InGaZnO4 quenched into the amorphous state at 270 K ps⁻¹, Zn atom (bonded to 4 O; 1.94 Å from the defect) at an O vacancy (charge +2; the missing O was bonded to 2 In and 2 Zn; nearest metals Zn at 1.6 Å, Zn at 1.9 Å, In at 2.5 Å, In at 2.6 Å and Ga at 3.0 Å); r2SCAN (remark: not checked against measurements; a learned potential made the glass; includes a lasting rearrangement of the glass; without the cell's charged background, about 0.2 eV higher per unit of positive charge; with the core hole its sign may differ); Zn 1s XPS binding energy shift (initial-state approximation) referenced to the mean of all Zn sites in the defect-free film: -0.51 eV; ΔEB(Zn 1s, initial state) with respect to the same site in the defect-free cell: -0.44 eV